DFT results

Compound	Symmetry	Functional	Result	lab value
La2TiO5 (lanthanum titanium oxide)	P21/m	r2SCAN+U	density 5.36 g/cm³	La2TiO5 (Pnma): density = 5500 kg/m³
Mn8Ni6ZnGaSb8	F-43m	r²SCAN	density 7.22 g/cm³; energy above competing phases 77 meV/atom; cohesive energy 3.53 eV/atom; states at Fermi level 0.19 per eV per atom	-
GeIr2O7	P21/c	r2SCAN+rVV10	density 8.93 g/cm³; energy above competing phases 51 meV/atom; cohesive energy 5.04 eV/atom; states at Fermi level 0.26 per eV per atom	-
Re3HSe4	Cmcm	r2SCAN+rVV10	density 8.92 g/cm³; energy above competing phases -43 meV/atom; cohesive energy 5.03 eV/atom	-
Pb3TiO4 (lead titanium oxide)	Cm	r2SCAN+U+rVV10	density 8.83 g/cm³; energy above competing phases 61 meV/atom; states at Fermi level 0.09 per eV per atom	-
Ba3FeTiN4 (barium iron titanium nitride)	P21/m	r²SCAN	density 5.22 g/cm³; energy above competing phases 103 meV/atom; cohesive energy 4.81 eV/atom	-
Sr-Cr-Ga compound SrCr3Ga5	P4/nmm	r²SCAN	density 6.18 g/cm³; energy above competing phases 54 meV/atom; cohesive energy 3.18 eV/atom; states at Fermi level 0.31 per eV per atom	-
cesium perchlorate (CsClO4)	P4/ncc	r²SCAN	density 3.50 g/cm³; energy above competing phases 34 meV/atom; cohesive energy 2.96 eV/atom	CsClO4 (Pnma): density = 3.327 g/cm³ (298 K)
BiTeS4	P1	r2SCAN+rVV10	density 4.50 g/cm³; energy above competing phases 52 meV/atom; cohesive energy 3.03 eV/atom; states at Fermi level 0.02 per eV per atom	-
SrAu4S3 (strontium gold sulfide)	I4/m	r²SCAN	density 7.47 g/cm³; energy above competing phases 93 meV/atom; cohesive energy 3.65 eV/atom	-
BaV6O16 (barium vanadium oxide)	P-1	r2SCAN+U	density 3.26 g/cm³; energy above competing phases 31 meV/atom	-
PdInF5	C2221	r²SCAN	density 5.33 g/cm³; energy above competing phases 41 meV/atom; cohesive energy 3.72 eV/atom	-